Computed values

Within DFT-PBEsol, zinc-blende boron monophosphide [F$\bar{4}$3m, cubic] (+2.25% isotropic strain within the (001) plane) is found to have an energy relative to the unstrained cell of 13.41 meV/atom and a mean in-plane stress, positive in tension of 7.813 GPa. LaY$_2$ScO$_6$ [R3, rhombohedral] (-1% uniaxial deformation along [11$\bar{2}$0]) was studied in DFT (LDA), where its energy relative to the unstrained cell equals 0.830 meV/atom and its uniaxial stress, positive in tension equals -1.957 GPa. Cd$_4$HgS$_5$ [Imm2, orthorhombic] (+1% isotropic strain within the (001) plane) was studied in HSE06+D3(BJ) (remark: doubtful: it includes the strain energy of another functional's geometry), where its energy relative to the unstrained cell equals 0.493 meV/atom. brookite (titanium(IV) oxide) (+1.8% shear, axes [010] and [001]) was studied in DFT (r2SCAN), where its energy relative to the unstrained cell equals 1.064 meV/atom and its shear stress equals 1.797 GPa. Cd$_6$Te$_5$Se [P31m, trigonal] (+2.4% isotropic strain within the (0001) plane) was studied in bond-order (force field), where its energy relative to the unstrained cell equals 8.615 meV/atom and its mean in-plane stress, positive in tension equals 1.717 GPa. fluorite-type LuH2 [Fm-3m] (-0.75% biaxial strain in the (110) plane) was studied in PET-OMAD-S (machine-learned potential), where its energy relative to the unstrained cell equals 0.599 meV/atom and its mean in-plane stress, positive in tension equals -0.469 GPa. KAg$_3$Se$_2$ [C2/m, monoclinic] (+2.4% isotropic strain within the (010) plane) was studied in DFT-PBEsol, where its energy relative to the unstrained cell equals 4.723 meV/atom and its mean in-plane stress, positive in tension equals 1.320 GPa. Within PET-OMat-S (machine-learned potential), Au$_2$CuIn$_3$Sn$_6$ [P3m1, trigonal] (+0.8% isotropic strain within the (0001) plane) is found to have an energy relative to the unstrained cell of 0.465 meV/atom and a mean in-plane stress, positive in tension of 0.349 GPa. Within PET-OMAD-S (machine-learned potential), GaAlAsSb [R3m, rhombohedral] (+0.5% uniaxial deformation along [0001]) is found to have an energy relative to the unstrained cell of 0.194 meV/atom and a uniaxial stress, positive in tension of 0.486 GPa. Pt$_2$SSe$_3$ [P2/m, monoclinic] (-1.5% uniaxial deformation along [010]) was studied in PBE+D3(BJ), where its energy relative to the unstrained cell equals 1.841 meV/atom and its uniaxial stress, positive in tension equals -2.060 GPa. Within MACE-MPA-0 (machine-learned potential), WSiC$_2$ [P6$_3$mc, hexagonal] ((0001)-plane biaxial strain: -3%, cell clamped out of plane) is found to have an energy relative to the unstrained cell of 31.42 meV/atom and a mean in-plane stress, positive in tension of -16.33 GPa. hexagonal lanthanum sesquioxide (-1.6% isotropic strain within the (0001) plane) was studied in PET-OMAD-S (machine-learned potential) (remark: doubtful: it relaxed to a cell whose proportions differ from the given one's by over 8%), where its energy relative to the unstrained cell equals 4.085 meV/atom and its mean in-plane stress, positive in tension equals -1.575 GPa. Si$_3$Ge$_3$N$_8$ [R3, rhombohedral] (+1.5% uniaxial deformation along [0001]) was studied in MACE-MPA-0 (machine-learned potential), where its energy relative to the unstrained cell equals 2.752 meV/atom and its uniaxial stress, positive in tension equals 5.465 GPa. Within PET-OMat-S (machine-learned potential), NaMnAsO$_4$ [Pnma, orthorhombic] (+1.2% shear, axes [010] and [100]) (remark: not the ground state) is found to have an energy relative to the unstrained cell of 0.228 meV/atom and a shear stress of 0.452 GPa. Zr$_2$GeSiO$_8$ [I$\bar{4}$, tetragonal] (+1.5% isotropic strain within the (110) plane) was studied in DFT-PBE, where its energy relative to the unstrained cell equals 4.611 meV/atom and its mean in-plane stress, positive in tension equals 4.980 GPa. Co$_2$NiSi$_6$ [P$\bar{3}$m1, trigonal] (-1% isotropic strain within the (0001) plane) was studied in DFT-PBEsol (remark: doubtful), where its energy relative to the unstrained cell equals 2.790 meV/atom. Within PBEsol+D3, LuBi$_2$O$_4$Cl [P4/mmm, tetragonal] (-1.5% isotropic strain within the (001) plane) is found to have an energy relative to the unstrained cell of 6.176 meV/atom and a mean in-plane stress, positive in tension of -4.103 GPa. TaNbRu$_2$Co$_2$ [Imm2, orthorhombic] ([010] axis strained by -1.5%, remaining dimensions unchanged) was studied in MACE-MPA-0 (machine-learned potential), where its energy relative to the unstrained cell equals 4.033 meV/atom and its uniaxial stress, positive in tension equals -6.183 GPa. MgZnO$_2$ [P3m1, trigonal] ((0001)-plane biaxial strain: +1.6%, cell clamped out of plane) was studied in rigid-ion Morse (force field), where its energy relative to the unstrained cell equals 5.751 meV/atom and its mean in-plane stress, positive in tension equals 4.674 GPa. Within PET-OMAD-S (machine-learned potential), Na$_2$TaNbO$_6$ [R3, rhombohedral] ([0001] axis strained by +1%, remaining dimensions unchanged) is found to have an energy relative to the unstrained cell of 0.777 meV/atom and a uniaxial stress, positive in tension of 2.036 GPa. Within PET-OMat-S (machine-learned potential), CaMgHf₂P₄ [P4/mmm] (strained +4.5% in shear between [110] and [001]) is found to have an energy relative to the unstrained cell of 5.580 meV/atom and a shear stress of 2.072 GPa. WMo3 [P4/mmm] (+1.5% biaxial strain in the (001) plane) was studied in MACE-MPA-0 (machine-learned potential), where its energy relative to the unstrained cell equals 12.49 meV/atom and its mean in-plane stress, positive in tension equals 8.236 GPa. Within SCAN, antifluorite disodium telluride (+0.8% uniaxial deformation along [111]) (remark: doubtful: the cell may not be fully relaxed) is found to have an energy relative to the unstrained cell of 0.187 meV/atom and a uniaxial stress, positive in tension of 0.500 GPa. Within rigid-ion Morse (force field), GeSi2O6 [C222] (-1.5% biaxial strain in the (001) plane) is found to have an energy relative to the unstrained cell of 2.774 meV/atom and a mean in-plane stress, positive in tension of -2.001 GPa. GeSi$_3$ [R3m, rhombohedral] ((0001)-plane biaxial strain: +2%, cell clamped out of plane) was studied in PET-OMat-S (machine-learned potential), where its energy relative to the unstrained cell equals 10.25 meV/atom and its mean in-plane stress, positive in tension equals 3.736 GPa. Within PET-OMAD-S (machine-learned potential), RuIr$_3$Ni$_2$Si$_3$ [P3m1, trigonal] (-2% uniaxial deformation along [0001]) is found to have an energy relative to the unstrained cell of 2.410 meV/atom and a uniaxial stress, positive in tension of -2.623 GPa. Within DFT-PBE, TaNb3N4 [P-6m2] (+1.5% biaxial strain in the (0001) plane, other dimensions held) is found to have an energy relative to the unstrained cell of 11.38 meV/atom and a mean in-plane stress, positive in tension of 10.93 GPa. In3PAsSb [Imm2] (+1.5% biaxial strain in the (100) plane) was studied in DFT-PBE, where its energy relative to the unstrained cell equals 3.861 meV/atom and its mean in-plane stress, positive in tension equals 1.351 GPa. Within SevenNet-0 (machine-learned potential), EuMnCoAs$_2$ [I$\bar{4}$m2, tetragonal] (+1.2% uniaxial deformation along [110]) is found to have an energy relative to the unstrained cell of 0.543 meV/atom and a uniaxial stress, positive in tension of 0.831 GPa. InAlPAs [Pmm2, orthorhombic] ((001)-plane biaxial strain: -4.5%, cell clamped out of plane) was studied in SevenNet-l3i5 (machine-learned potential), where its energy relative to the unstrained cell equals 47.46 meV/atom and its mean in-plane stress, positive in tension equals -7.379 GPa. A sheet of LiCuBr2 (-1% uniaxial strain in its plane, at right angles to a shortest lattice vector) was studied in MACE-MPA-0 (machine-learned potential), where its energy relative to the unstrained cell equals 0.243 meV/atom and its uniaxial stress, positive in tension equals -0.174 N/m. Within DFT-PBEsol, Ti$_2$SO [Imm2, orthorhombic] ([100] axis strained by +2%, remaining dimensions unchanged) is found to have an energy relative to the unstrained cell of 4.737 meV/atom and a uniaxial stress, positive in tension of 6.339 GPa.